Computed values

the Ru + La system (two neutral atoms in free space) (lowest state found, E(AB) − E(A) − E(B)) was studied in scalar-relativistic Hartree-Fock (remark: not checked against measurements), where its potential energy of interaction with the atoms 0.8 Å apart equals 672.8 eV, its potential energy of interaction with the atoms 0.9 Å apart equals 425.5 eV, its potential energy of interaction with the atoms 1 Å apart equals 265.7 eV, its potential energy of interaction with the atoms 1.1 Å apart equals 164.0 eV, its potential energy of interaction with the atoms 1.2 Å apart equals 100.7 eV and its potential energy of interaction with the atoms 1.3 Å apart equals 61.48 eV.
Within r²SCAN-D4/SMD//B3LYP-D4 with no outer waters, the aqueous conversion of [In(C2H3N3)(H2O)5]³⁺ (octahedral, singlet, ligand bound by 1 ring N, protonated at ring N) to [In(C2H3N3)(H2O)6]³⁺ (pentagonal bipyramidal, singlet, ligand bound by 1 ring N, protonated at ring N) (balanced by liquid water; ligand, in any protonation state: 1,2,3-triazole) (remark: not checked against measurements) is found to have a ΔG° at 25 °C of 14.6 kJ mol⁻¹.
Within rev-vdW-DF2, interstitial Si inside the layer in free-standing monolayer 2H-MoTe2 (remark: not checked against measurements) is found to have a formation energy when neutral (from diamond-structure Si) of 1.18 eV.
One H2O molecule in amorphous SiOₓ with x = 1.75 (modelled as Si40O70) (at one cell's bottleneck, in a ring of 11 Si and 9 O atoms, centred 2.03 Å from the nearest atom of the undisturbed glass, closest contact H to O 1.68 Å, at the transition state) was studied in r²SCAN+rVV10 (remark: the glass is a bond-switching model), where its highest harmonic vibrational wavenumber of the guest in the rigid glass equals 3870 cm^-1, its 2nd highest harmonic frequency of the guest (host atoms fixed) equals 3700 cm^-1, its guest harm. vib. freq. (3rd highest, glass fixed) equals 1570 cm^-1, its 4th highest guest harmonic frequency in the frozen-host approximation equals 600 cm^-1, its 5th highest guest harmonic frequency in the frozen-host approximation equals 430 cm^-1 and its 6th highest guest harmonic frequency in the frozen-host approximation equals 350 cm^-1.